Simulation summary

methylated amorphous SiO2 (a model of SiOCH), with 2.8 Si-CH3 and 1.4 OH per nm², carrying the product of O-H* + Mo(PhEt)2 → O-Mo(PhEt)(PhEt·H)*, reaction Mo(PhEt)(PhEt·H)* + H2 → MoH(PhEt)(PhEt·H)* + H* (with that H on an atom that held the fragment), 1.45 nm² cell | rev-vdW-DF2//r²SCAN+rVV10 (remark: not checked against measurements; a product has no bond to the surface, and might desorb; one patch of a glass that a learned potential made; other bonds change too; the precursor's own reaction is doubtful; the slab may have a lower form) | reaction energy (from the separated reactants to the adsorbed products) -0.20 eV
bare Ru(0001) surface, reaction HfCp(NMe2)3 → C11H22HfN3* + H* (by C-H scission; HfCp(NMe2)3 = (cyclopentadienyl)tris(dimethylamido)hafnium) at a full inhibitor layer of benzenethiol (bound by PhSH → C6H5S* + ½ H2; 1.9 per nm²), less one molecule per cell,, 10 Pa gas pressure, 1.57 nm² cell | transition-state theory on r²SCAN+rVV10 (remark: not checked against measurements; an unconfirmed saddle; assumes that the H is carried off; the inhibitors move aside, over an unknown barrier; with estimated vibrations) | log10 of the net rate per site in s⁻¹, ignoring competing reactions (150 °C) 4.1 | log10 of the net rate per site in s⁻¹, ignoring competing reactions (250 °C) 4.1 | log10 of the net rate per site in s⁻¹, ignoring competing reactions (350 °C) 4.0
bare Cu(111) surface, reaction Ru(EtCp)2 → Ru(EtCp)* + EtCp* (Ru(EtCp)2 = bis(ethylcyclopentadienyl)ruthenium) at a full inhibitor layer of 1,3-diisopropylimidazol-2-ylidene (bound by IiPr → IiPr*; 1.3 per nm²), surface cell area 1.48 nm² | r²SCAN+rVV10 (remark: not checked against measurements) | transition-state energy (relative to the separated reactants) 2.06 eV | activation barrier (from the adsorbed state) 2.86 eV | reaction energy (from the separated reactants to the adsorbed products) 1.48 eV
bare W(110) surface, reaction [C4H9S]* + WOCl4 → Cl* + [C4H9S]WOCl3 at a full inhibitor layer of butanethiol (bound by BuSH → C4H9S* + ½ H2; 6.1 per nm²), less one molecule per cell,, 10 Pa gas pressure, 1.48 nm² cell | transition-state theory on rev-vdW-DF2//r²SCAN+rVV10 (remark: not checked against measurements; from a constrained structure, not a true saddle; the adsorbed precursor is ionized, so this holds only at about one per cell; the reference layer relaxed to a lower form; the top may be a constrained point on the way into the layer; with estimated vibrations) | log10 of the rate constant of the reaction from the adsorbed state in s⁻¹ (400 °C) 5.3